Computed values

crystal, symmetry, functional, result
Zr3Ge3Ta2C2, "Fmmm, #69", r2SCAN, mean distance from Ge to its 2 nearest neighbours 2.140 Å
Sr4Sn2Si3Ge, Cm, r2SCAN, mean distance from Ge to its 2 nearest neighbours 2.452 Å; mean distance from Si to its 2 nearest neighbours 2.400 Å
SnGe7C4, "C2, #5", r2SCAN, mean distance from Ge to its 2 nearest neighbours 2.113 Å; mean distance from Sn to its 2 nearest neighbours 2.265 Å